Computed values

[r2SCAN meta-GGA] ordered Mg0.5Cd0.25Zn0.25Te in P-4m2, under an applied pressure of 3 GPa: a = 4.423 Å, lattice constant c = 12.59 Å, density ρ = 4.969 g/cm3, ⟨d_NN⟩ = 2.696 Å, distance from cadmium to the closest atom in its first coordination shell = 2.773 Å, maximum first-shell bond length around cadmium = 2.773 Å
[r2SCAN+D3(BJ)] VReS3Te in P3m1 (remark: doubtful: a missing or small moment may come from starting with too little spin, or none; without LO-TO splitting): ω_max(Γ) = 421 cm-1
[r2SCAN meta-GGA] ordered BaGa0.5Al0.5 in R3m (remark: without LO-TO splitting): ω_max(Γ) = 292 cm-1
[r2SCAN meta-GGA] CdSnO3 in R3c: E_f = -1.6 eV atom⁻¹
[HSE06 hybrid DFT] GeSiC in P-3m1 (remark: without LO-TO splitting): ω_max(Γ) = 937 cm-1
[PBEsol+SOC] TiSnTaS6 in P3m1: density of states within about 0.2 eV of the Fermi energy = 0.312 states/eV per atom
[r2SCAN meta-GGA] SrLaZn2Ga2 in P-3m1: E_f = -0.5 eV atom⁻¹
[DFT-LDA] AgTl2AlF6 in Fm-3m: cell volume per atom = 14 A^3/atom
[LDA+U] Li2TeF6 in P-31m: lowest optical-branch frequency at the BZ center (negative for an imaginary mode) = 69.39 cm-1
[PET-OMAD-S (machine-learned potential)] Ga4AlN4As in R3m: cell volume per atom = 13 A^3/atom
[r2SCAN meta-GGA] SnSb2As in Pmm2 (remark: doubtful: the cell and its end members may not have kept one structure): mixing energy relative to SnSb3 and SnAs3 in the Pmm2 structure = 8.257 meV/atom
[BLYP] ScYO4 in Cm (remark: doubtful): hole effective mass m_h* harmonically averaged over directions = 2.166 m0